DFT results

| compound | space group | case | functional | N-Mo bond distance at the defect site [Å] |
|---|---|---|---|---|
| bixbyite In2O3 | Ia-3, no. 206 | complex of a molybdenum substitutional on indium and a nitrogen substitutional on oxygen, C1 geometry, q = +2 | HSE06 at r2SCAN's lattice | 1.730 |